{"compound": "Mn5V4O12", "space_group": "C2/c", "method": "r²SCAN+U", "wavenumber of the lowest optical phonon at the Γ point [cm^-1]": 85}
{"compound": "MnGa4O8", "space_group": "C2/m", "method": "r²SCAN", "wavenumber of the lowest optical phonon at the Γ point [cm^-1]": 110}
{"compound": "Zn3MnSe4", "space_group": "P-43m", "method": "r²SCAN+rVV10", "wavenumber of the lowest optical phonon at the Γ point [cm^-1]": 67}
{"compound": "Li2ZnS2", "space_group": "P3m1", "method": "r²SCAN+rVV10", "wavenumber of the lowest optical phonon at the Γ point [cm^-1]": 113, "top of the phonon spectrum at Γ with the LO–TO correction applied [cm^-1]": 496, "mean wavenumber of the polar vibrational modes [cm^-1]": 212}
{"compound": "Sc5SbTe4", "space_group": "R-3m", "method": "r²SCAN+rVV10", "wavenumber of the lowest optical phonon at the Γ point [cm^-1]": 64, "highest zone-centre vibrational wavenumber excluding the longitudinal-optical (LO) shift [cm^-1]": 227}
{"compound": "Ra2Mn(OH)6", "space_group": "P21/c", "method": "r²SCAN+U", "wavenumber of the lowest optical phonon at the Γ point [cm^-1]": 47}
{"compound": "Ti4SiN2", "space_group": "Cmcm", "method": "r²SCAN", "wavenumber of the lowest optical phonon at the Γ point [cm^-1]": 127, "highest zone-centre vibrational wavenumber excluding the longitudinal-optical (LO) shift [cm^-1]": 593}
{"compound": "berthierite (FeSb2S4)", "method": "r²SCAN", "wavenumber of the lowest optical phonon at the Γ point [cm^-1]": 40}
{"compound": "Sr2MnHfO6", "space_group": "I4/m", "method": "r²SCAN", "wavenumber of the lowest optical phonon at the Γ point [cm^-1]": 32}
{"compound": "RbCu2TaSe4", "space_group": "Ama2", "method": "r²SCAN+rVV10", "wavenumber of the lowest optical phonon at the Γ point [cm^-1]": 37, "top of the phonon spectrum at Γ with the LO–TO correction applied [cm^-1]": 297, "dielectric factor 1/ε∞ − 1/ε0 in the Fröhlich coupling": 0.0549}
{"compound": "BaHo2NiO5", "space_group": "Immm", "method": "r²SCAN+U", "wavenumber of the lowest optical phonon at the Γ point [cm^-1]": 51}
{"compound": "CuNiMnO4", "space_group": "Imma", "method": "r²SCAN+U", "wavenumber of the lowest optical phonon at the Γ point [cm^-1]": 89}
{"compound": "Cs2Hg3I8", "space_group": "Cm", "method": "r²SCAN+rVV10", "wavenumber of the lowest optical phonon at the Γ point [cm^-1]": 12, "top of the phonon spectrum at Γ with the LO–TO correction applied [cm^-1]": 162}
{"compound": "Rb2V3O8", "space_group": "P4bm", "method": "r²SCAN+U", "wavenumber of the lowest optical phonon at the Γ point [cm^-1]": 35}
{"compound": "TiV3O9", "space_group": "C2/m", "method": "r²SCAN+U", "wavenumber of the lowest optical phonon at the Γ point [cm^-1]": 65}
{"compound": "La3InTe6", "space_group": "P-1", "method": "r²SCAN+rVV10", "wavenumber of the lowest optical phonon at the Γ point [cm^-1]": 33, "top of the phonon spectrum at Γ with the LO–TO correction applied [cm^-1]": 182, "mean wavenumber of the polar vibrational modes [cm^-1]": 96}